| crystal | symmetry | case | functional | remark | γ_surf [J m-2] |
|---|---|---|---|---|---|
| NiAs-type platinum monobismuthide | P63/mmc | (20-21)-oriented surface | r²SCAN | - | 0.78 |
| Sc3Ni7B2 | Cmmm | (021) surface, no spin | r²SCAN | - | 2.04 |
| HgBe3Te4 | I-42m | (110)-oriented surface | r²SCAN | - | 0.32 |
| CaB2C2 | I4/mcm | (001)-oriented surface | r²SCAN | may be polar | 1.88 |
| beta-Nb2N | P-31m | (10-11) surface | r²SCAN | - | 2.72 |
| PtRuP8F24 | Cmm2 | (201) surface | r²SCAN+rVV10 | - | 0.11 |
| Nb13VAlB30 | P-6m2 | (10-12)-oriented surface | r²SCAN | - | 2.45 |
| HfZrFe4Si2 | P4/mmm | (100)-oriented surface, spin-unpolarized | GGA-PBEsol | may be polar | 2.44 |
| Nb2MoCN2 | Amm2 | (131)-oriented surface | r²SCAN | - | 2.68 |
| Cd4Ta3SbO14 | R-3m | (0001) surface | r²SCAN | may be polar | 1.52 |
| Ru2B | P63/mmc | (0001)-oriented surface | r²SCAN | - | 2.63 |
| CuBO2 | I-42d | (103)-oriented surface | r²SCAN | - | 0.54 |
| Ta2O5 | I-4 | (101) surface | r²SCAN | - | 1.04 |
| Ta2AlC MAX phase | P63/mmc | (10-11)-oriented surface | r²SCAN | - | 2.52 |
| Ta4C3 | R3m | (10-17)-oriented surface | r²SCAN | - | 2.59 |
| Ca12Mg6Sb4As2S9 | C2/m | (102)-oriented surface | r²SCAN+rVV10 | - | 0.69 |